Computed values

According to GGA-PBEsol, a neutral missing sulfur atom (next to 4 Zn) in MgZn₂S₃ [R3m, no. 160] (24 atoms/cell) has a mean outward displacement of first-shell atoms from the defect site of -0.184 Å and a maximum host-atom displacement Δr_max of 0.643 Å. According to GGA-PBEsol, a neutral In-on-Al antisite in ScIn2AlO6 [R3] (40-atom cell) has a mean outward displacement of first-shell atoms from the defect site of 0.166 Å and a maximum host-atom displacement Δr_max of 0.200 Å. According to GGA-PBEsol, a neutral Cd-on-Na antisite in Na2CdSn [P63/mmc] (32-atom cell) has a mean outward displacement of first-shell atoms from the defect site of -0.064 Å and a maximum host-atom displacement Δr_max of 0.215 Å. According to GGA-PBE, neutral vanadium on the tantalum site in TaNbVN₃ [Amm2, no. 38] (30 atoms/cell) has a mean outward displacement of first-shell atoms from the defect site of -0.024 Å and a maximum host-atom displacement Δr_max of 0.043 Å. According to GGA-PBEsol, a neutral S vacancy (site 2 of 5) in Cd2Zn3S5 [Cm] (30-atom cell) has a mean outward displacement of first-shell atoms from the defect site of -0.067 Å and a maximum host-atom displacement Δr_max of 0.788 Å. At the GGA-PBEsol level, neutral germanium on the hafnium site (site 2 of 2) in Hf₂GeSiO₈ [I-4, no. 82] (24 atoms/cell) shows a mean outward displacement of first-shell atoms from the defect site of -0.034 Å and a maximum host-atom displacement Δr_max of 0.222 Å. At the GGA-PBEsol level, a neutral missing carbon atom in HfZrCN [P3m1, no. 156] (36 atoms/cell) shows a mean outward displacement of first-shell atoms from the defect site of 0.080 Å and a maximum host-atom displacement Δr_max of 0.165 Å. According to r²SCAN, neutral arsenic on the phosphorus site in InGaPAs [Pmm2, no. 25] (32 atoms/cell) has a mean outward displacement of first-shell atoms from the defect site of 0.063 Å and a maximum host-atom displacement Δr_max of 0.067 Å. At the GGA-PBEsol level, a neutral missing oxygen atom (site 1 of 2) in β-copper(I) gallium oxide (32 atoms/cell) shows a mean outward displacement of first-shell atoms from the defect site of -0.250 Å and a maximum host-atom displacement Δr_max of 0.933 Å. According to r²SCAN, neutral tin on the germanium site (site 6 of 7) in SnGe₇ [R3m, no. 160] (32 atoms/cell) has a mean outward displacement of first-shell atoms from the defect site of 0.108 Å and a maximum host-atom displacement Δr_max of 0.126 Å. According to GGA-PBE, a neutral missing gallium atom (next to 3 As and 1 Sb) in Ga₄PAs₂Sb [Pm, no. 6] (biaxial ε∥ = -2.4%, (001) plane in the ordered lattice's basis, cell size 32 atoms) has a mean outward displacement of first-shell atoms from the defect site of -0.376 Å and a maximum host-atom displacement Δr_max of 0.550 Å. According to GGA-PBEsol, a neutral missing nitrogen atom in Ti₂Mo₂CN [I-4m2, no. 119] (30 atoms/cell) has a mean outward displacement of first-shell atoms from the defect site of -0.015 Å and a maximum host-atom displacement Δr_max of 0.053 Å. According to GGA-PBE, a neutral missing oxygen atom (next to 2 Hg and 4 Mg) in Mg₃HgO₄ [Cmmm, no. 65] (32 atoms/cell) has a mean outward displacement of first-shell atoms from the defect site of -0.034 Å and a maximum host-atom displacement Δr_max of 0.482 Å. At the r²SCAN level, a neutral missing titanium atom (site 1 of 4) in Ti₂NbCN₂ [Amm2, no. 38] (24 atoms/cell) shows a mean outward displacement of first-shell atoms from the defect site of 0.071 Å and a maximum host-atom displacement Δr_max of 0.133 Å. According to DFT-LDA, a neutral missing zirconium atom in zirconium(III) nitride (ZrN) [P6₃/mmc, no. 194] (36 atoms/cell) has a mean outward displacement of first-shell atoms from the defect site of 0.105 Å and a maximum host-atom displacement Δr_max of 0.108 Å. According to r²SCAN, a neutral Si vacancy (site 2 of 10) in SnGeSi10 [Cm] (36-atom cell) has a mean outward displacement of first-shell atoms from the defect site of -0.418 Å and a maximum host-atom displacement Δr_max of 1.883 Å. According to r²SCAN, neutral phosphorus on the nitrogen site (site 1 of 3) in TaNb₃PN₃ [Pm, no. 6] (32 atoms/cell) has a mean outward displacement of first-shell atoms from the defect site of 0.111 Å and a maximum host-atom displacement Δr_max of 0.128 Å. At the r²SCAN level, neutral bismuth on the silicon site in Ca₆BiSiN₂ [Fm-3m, no. 225] (40 atoms/cell) shows a mean outward displacement of first-shell atoms from the defect site of 0.053 Å and a maximum host-atom displacement Δr_max of 0.053 Å. According to PBE+D3(BJ), a neutral Cl vacancy (2-fold site) in HfCl4 [P-1] (30-atom cell) has a mean outward displacement of first-shell atoms from the defect site of -0.043 Å and a maximum host-atom displacement Δr_max of 0.775 Å. At the GGA-PBEsol level, a neutral missing nitrogen atom in wurtzite boron nitride (36 atoms/cell) shows a mean outward displacement of first-shell atoms from the defect site of 0.034 Å and a maximum host-atom displacement Δr_max of 0.092 Å. According to GGA-PBEsol, a neutral B vacancy in zinc-blende BP [F-43m] (32-atom cell) has a mean outward displacement of first-shell atoms from the defect site of -0.010 Å and a maximum host-atom displacement Δr_max of 0.011 Å. At the GGA-PBEsol level, a neutral missing gold atom in CsAuSe [Cmcm, no. 63] (24 atoms/cell) shows a mean outward displacement of first-shell atoms from the defect site of 0.117 Å and a maximum host-atom displacement Δr_max of 0.354 Å. According to GGA-PBEsol, a neutral Sn vacancy (next to 6 Au) in Au5CuSn6 [C2/m] (36-atom cell) has a mean outward displacement of first-shell atoms from the defect site of 0.028 Å and a maximum host-atom displacement Δr_max of 0.137 Å. According to r²SCAN, a neutral missing copper atom (12-fold site) in cuprostibite (dicopper antimonide) (24 atoms/cell) has a mean outward displacement of first-shell atoms from the defect site of -0.039 Å and a maximum host-atom displacement Δr_max of 0.106 Å.